Calculated properties

Q: What does ωB97M-V/SMD//B3LYP-D4 give for Si-O bond breaking by H3PO4(aq) in SiO2 modeled as a SiF3-OSi(OH)F2 cluster (with 3 extra explicit water molecules and 1 M etchant, via an associative route) (remark: this method missed its lab check)?
A: The overall free-energy barrier ΔG‡ (25 °C, largest climb from the reactants or any earlier minimum) is 47.6 kJ mol⁻¹, the log10 of the Eyring rate constant per bond (s⁻¹) at 25 °C and 1 M etchant is 4.5 and the log_10 of the per-bond second-order Eyring rate constant (M⁻¹ s⁻¹) at 25 °C in the dilute limit is 6.5.